{"compound": "(100)-oriented HfCo2Ga5 surface", "space_group": "I4/mmm, No. 139", "system": "d_slab = 3.9 Å", "method": "GGA-PBEsol", "D(E) averaged from about 0.2 eV below to about 0.2 eV above EF [states/eV per atom]": 1.029, "spin polarization ratio near the Fermi energy [%]": -38.82, "maximum spin magnetic moment on a single atom [μB]": 0.944}